Calculations on the band of the O-H stretch of OH bonded to Hf and Si (one mode per cell) at the reacting site after the step O-Hf(NEtMe)(OH)2* + H2O → O-Hf(OH)3* + HNEtMe (earlier: Hf(NEtMe)4 binds at O-H and loses NEtMe as HNEtMe, then H2O replaces the grafted group's NEtMe with OH, releasing HNEtMe (twice)) on (101)-oriented alpha-cristobalite SiO2 with 4.9 Q3 Si-OH surface sites per nm² (1.6 nm² per periodic cell) with PBEsol (remark: such values missed their lab check in r2SCAN+rVV10; the product may have lower forms) yield an ω_harm of 3543 1/cm.